Formula & Space group & System & Theory & Remark & Isotropic component of the ⁹¹Zr hyperfine tensor [MHz] \\
\hline
monoclinic ZrO2 & P21/c & Sc on Zr's site, charge 0, spin 1/2, about C1 symmetry, nucleus: Zr with 7 O at 2.04 to 2.24 Å, 2.17 Å from the atom with the most spin & PBEsol on HSE06 geometries & a lower, rearranged state exists; the isotropic part is numerically unsure by about 3 MHz; the isotropic part lacks core polarization & 7.42 \\